Crystal	Space group	Theory	Result
PbCdTe2	R3m	PBE	heat of formation -0.32 eV atom⁻¹
BaPbSn2S4	C2/m	MACE-MPA-0 (machine-learned potential)	volume 28.1 Å³ per atom
SnGeSi2O8	P3m1	PBEsol	heat of formation -2.02 eV atom⁻¹
ordered WSe1.25Te0.75	P3m1	PET-MAD-S 1.6+D3(BJ) (machine-learned potential)	heat of formation -0.39 eV atom⁻¹